First-principles data

* melt-quenched amorphous Sc0.4O0.6, yttrium at the scandium position, mean over sites, Fermi level at the valence band's top, against hcp Y and hcp Sc: DFT-r2SCAN (remark: the same calculation in HSE06 failed its lab check; a learned potential made the glass) formation energy in charge state +1 -0.06 eV, formation energy in charge state 0 0.16 eV, formation energy in charge state -1 4.19 eV
* melt-quenched amorphous Ta2O5-TiO2 (42.5 mol% TiO2, balance Ta2O5): r2SCAN+rVV10 (remark: a learned potential made the glass) mass density ρm 6.79 g cm⁻³